Calculated properties

GdIr2B2 in Fddd, no. 70 by r²SCAN -> shear modulus G 52.1 GPa, Young's modulus 144 GPa, Poisson ratio 0.38, D_calc 12.7 g/cm3, B 207 GPa, universal anisotropy factor AU 3.4
Ni2ZnSi in P4/mmm by r²SCAN -> interband part of Im ε(ω) at a photon energy of 3 eV 11, interband part of Im ε(ω) at a photon energy of 5 eV 8.0
Cu2InGaTe4 in I-4 by r2SCAN+rVV10 -> energy offset between the first and second valence bands 0.00 eV
Ba2Ag3Al4Ge in P-4m2, no. 115 by r²SCAN -> interband part of Im ε(ω) at a photon energy of 3 eV 11, interband part of Im ε(ω) at a photon energy of 5 eV 5.2
Ca3Zn3In in C2/m by r²SCAN -> C_abs/V of a small sphere in water (400–700 nm) 31 μm²/μm³, C_abs/V of a small sphere in water (700–1350 nm) 5.0 μm²/μm³
Ba2Au4In3Bi in P-4m2 by r²SCAN -> L* (CIELAB colour) 84, a* coordinate in CIELAB color space 0.00, b* coordinate in CIELAB colour space 4, C*ab 4
C7H4BrN in P21/c by r2SCAN+rVV10 -> number of electrons in occupied 4p states per Br atom 5.0, centroid of the occupied Br 4p PDOS (E_VBM = 0) -1.97 eV
La8Co3Pd2 in C2/m by r²SCAN -> Fermi-level density of states 0.79 per eV per atom
La2Zr2O5Te2 in I4/mmm by r2SCAN+rVV10 -> band-gap shift per unit pressure -48.6 meV/GPa, calculated dE_g/d ln V 2.39 eV, calculated volume deformation potential of the minimum direct band gap 2.39 eV, B 49.2 GPa
Y2Pd3GaSi4 in P-4m2, no. 115 by r²SCAN -> Fermi-level density of states 0.29 per eV per atom
Sr2SnSb2 in P4/mbm, no. 127 by r2SCAN+rVV10 -> unscreened Drude plasma frequency ħω_p 3.64 eV, lowest bare plasma energy over all polarisations 3.54 eV, lowest plasmon frequency 12.45 eV, LSPR quality factor −ε′/ε″ (λ = 633 nm) 0.03, solar absorptivity of the opaque material 49 %, T_lum (film thickness 10 nm) 34 %
Nb2VPt in P42/mmc by r²SCAN -> magnetization M 0.00 μ_B/atom